Simulation summary

Calculations on Ag2CuSn [Pmm2] with PW91+SOC yield a density of states within about 0.2 eV of the Fermi energy of 0.269 states/eV per atom. Calculations on a sheet of Nb2SeTe3 (+1.6% uniaxial strain along a shortest lattice vector, other dimensions held) with PW91 yield a density of states within about 0.2 eV of the Fermi energy of 0.832 states/eV per atom. Calculations on S5TaV [Pm] (at 10 GPa) with DFT-PBE yield a density of states within about 0.2 eV of the Fermi energy of 0.538 states/eV per atom. Calculations on N4NbTa2Zr [Cmmm] (at 3 GPa) with PW91 yield a density of states within about 0.2 eV of the Fermi energy of 0.383 states/eV per atom. Calculations on Co2Ag3Ru [P2/m] with DFT (LDA) yield a density of states within about 0.2 eV of the Fermi energy of 1.132 states/eV per atom, a spin polarisation in the vicinity of the Fermi level of -51.96 % and a maximum site-projected spin moment of 1.510 Bohr magnetons. Calculations on L10 PtZn with MS2 yield a density of states within about 0.2 eV of the Fermi energy of 0.220 states/eV per atom and a Fermi velocity averaged over the Fermi surface of 11.81 10⁵ m/s. With DFT-PBE, we obtain for HgPb4Rh [I422] a density of states within about 0.2 eV of the Fermi energy of 0.593 states/eV per atom. With DFT-r2SCAN, we obtain for MnFe2Pt3 [P2/m] a density of states within about 0.2 eV of the Fermi energy of 0.527 states/eV per atom, a spin polarisation in the vicinity of the Fermi level of -40.29 % and a maximum site-projected spin moment of 3.972 Bohr magnetons.